Calculated properties

| Formula | Space group | Case | Method | Remark | Result |
|---|---|---|---|---|---|
| Nb2NiTe6(001) | C2/m | no spin | r²SCAN+rVV10 | - | γ_surf 0.25 J m-2 |
| CuAlOSe | P4/nmm | - | r²SCAN | - | mass density 5.68 g/cm^3; energy above the lowest-energy combination of other phases 447 meV atom⁻¹; cohesive energy 4.44 eV/atom; DOS at EF 0.22 per eV per atom |
| CdSb2 | I4122 | temperature: 600, bands: hse06, carriers: electrons, doping: 19 | strained cells' stresses (r²SCAN+rVV10) | - | P-wave modulus (AMSET input) 57 GPa |
| KTi2F6 | Fm-3m | - | r²SCAN, for the best-conducting or the mean polarisation | - | energy of the first plasmon for the polarisation of highest conductivity or averaged over polarisations 1.63 eV |
| Ge3Te2Se(201) | Pnma | - | r²SCAN+rVV10 | perhaps lowered by a distortion | γ_surf 0.30 J m-2 |
| La3Mo2O10 | P1 | - | r²SCAN+U | the magnetic order is undecided | net spin moment 0.07 μB/atom |
| PbSc3Te6(001) | C2/m | - | PBEsol | - | WF 4.56 eV |
| AlMoO3 | Cm | - | HSE06 | - | computed direct gap Eg^dir 2.90 eV; computed E_gap with SO coupling 2.87 eV; mass density 5.52 g/cm^3; energy above the lowest-energy combination of other phases 70 meV atom⁻¹ |
| Ni4(SeO3)2ClF3 | Pc | - | r²SCAN | - | net spin moment 0.00 μB/atom |
| BaSr2CaSnSeS4 | Cmc2_1 | - | r²SCAN+rVV10 | - | mass density 4.07 g/cm^3; energy above the lowest-energy combination of other phases 81 meV atom⁻¹; cohesive energy 4.69 eV/atom |
| LiTiIrSi | F-43m | temperature: 300 | r²SCAN | - | LTC in the direction of easiest heat flow at 300 K from the phonon Boltzmann equation at the r2SCAN level 20.37 W m-1 K-1; κL (avg., isotopically pure, 300 K, r2SCAN-BTE) 21.23 W m-1 K-1; 4-phonon to total scattering rate ratio for heat-carrying modes (phonon BTE, r2SCAN, 300 K) 4.0 %; phonon mean free path at 50% cumulative lattice thermal conductivity at 300 K (BTE, r2SCAN) 88.8 nm; r2SCAN phonon thermal conductivity in the a direction at 300 K from Boltzmann transport theory 20.37 W m-1 K-1; κph(300 K) parallel to b from the Peierls–Boltzmann equation at the r²SCAN level 20.37 W m-1 K-1 |
| Al6TeO12 | C2/m | - | Boltzmann equation in r²SCAN | - | κL,max/κL,min at 300 K (r2SCAN, BTE) 1.67; minimum over directions of the r2SCAN lattice thermal conductivity (LTC) at 300 K 9.20 W m-1 K-1; mean phonon Γ/ω at 300 K (r2SCAN BTE) 0.83 %; r2SCAN BTE lattice thermal conductivity at 300 K, averaged over x, y and z 12.30 W m-1 K-1 |